Calculated properties

Crystal; Space group; System; Method; Remark; Result
4H-silicon carbide; P6_3mc; vacancy-P pair (V(C)–P(C)), C_k–C_k site pair, M(q = +3) = 0 μ_B, M(q = +2) = 1 μ_B; DD-r²SCAN; the pair isn't bound at some charges; "(3+/2+) CTL above the VBM 0.99 eV; (3+/2+) CTL below the CBM 2.51 eV"
H/Si(110) at a coverage of one H on every top-layer Si atom; -; "etch step (*Si)(*SiH)SiH2 → the surface without it + SiH2(g) (SiH2 leaving; once the site has reacted with 1 H2), 1.25 nm² surface cell"; RPBE//r²SCAN+rVV10; r2SCAN+rVV10 missed its lab check on desorption; ΔE_r (final state: separated products) 2.37 eV
the gas-phase dissociative ionization e⁻ + Hf(OMe)4(SMe2) → Hf(OMe)4⁺ + Me2S + 2 e⁻; -; -; r²SCAN-D4//ωB97X-D3(BJ); not checked against measurements; thermodynamic threshold (T = 0 K) 9.18 eV
B-Nb2O5; C2/c; Be on Nb's site; DD-RSH-CAM; this charge state isn't settled; "d_NN(Be–O) at q = -3 1.52 Å; off-center displacement of Be (charge state -3) 1.03 Å"
Si0.5Ge0.5(100), with OH on each dimer's Si and H on its Ge, on alternate sides of the row; -; band of the antisymmetric C-H stretch of CH3 bonded to Si (6 modes per cell) at the reacting site after the step O-H* + SiMe3(NMe2) → O-SiMe3* + HNMe2, 1.2 nm² cell; r²SCAN+rVV10; "one random arrangement of the alloy; the product may have lower forms"; "intensity-weighted band centre (harmonic) 3092 cm^-1; anharmonic vibrational frequency in the Morse approximation 2964 cm^-1; harmonic wavenumber ν̃ of the deuterated analogue (D instead of H) 2287 cm^-1"
Mg monomer at an A step (square microfacet) on Ru(0001); -; -; transition-state theory on RPBE with PBEsol's prefactor; "the same calculation in r2SCAN+rVV10 missed its lab check on barriers; only a scale, as the barrier is under 3 kT"; "hop frequency per pathway on the terrace at 25 °C 2.4e+11 s⁻¹; hop frequency per pathway on the terrace at 100 °C 3.8e+11 s⁻¹; hop frequency per pathway on the terrace at 250 °C 6.5e+11 s⁻¹; hop frequency per pathway on the terrace at 400 °C 8.7e+11 s⁻¹"
wurtzite GaN; P63mc; B on Ga's site next to Ca on Ga's site, charge -1, Cs symmetry, local vibrational mode: the 4th highest of 8 found about its light atoms, mostly of atoms other than the defect's B; r²SCAN; "the structure may be metastable in r2SCAN; may lie within the host's longitudinal optical band"; "fraction of the mode's kinetic energy on one N atom 1.46 Å from the defect B atom 0.32; KE(N)/KE(mode) for N at 1.56 Å from defect B (higher ratio of 2 such atoms) 0.14; fractional contribution to the mode's kinetic energy from the smaller contributor of 2 nitrogen atoms 1.56 Å from the defect's boron 0.13; mode kinetic energy fraction on the larger contributor of 2 nearby N atoms 0.12; squared amplitude of the normalized mass-weighted eigenvector on a nearby N atom (smaller value of 2 such atoms) 0.08"
cleavage of the Si–Ge bond by HF in water for the SiF3-Ge(SiH3)3 cluster model of SiGe; -; 3 additional explicit water molecules, 1 M etchant, associative pathway, not the lowest path found; r²SCAN-D4/SMD//B3LYP-D4; "this method missed its lab check; ωB97M-V's barriers for Ge and SiGe are far above those from measured etch rates"; Gibbs free energy barrier at 25 °C (largest rise from the reactants or any preceding minimum) 65.2 kJ/mol